[r2SCAN+rVV10] CsRh3Se5 (#12): E_form = -0.68 eV atom⁻¹
[r2SCAN] Cs3GaCl6 (F-43m): shear modulus = 7 GPa, Young's modulus of elasticity = 19 GPa
[r2SCAN+rVV10] F7LaV (#59): density = 4.74 g/cm³, decomposition energy ΔEd (compound minus competing phases) = 29 meV atom⁻¹, atomisation energy per atom = 5.45 eV atom⁻¹
[rev-vdW-DF2] Cl2OS (#2): computed smallest valence-to-conduction band separation at the same k-point = 3.23 eV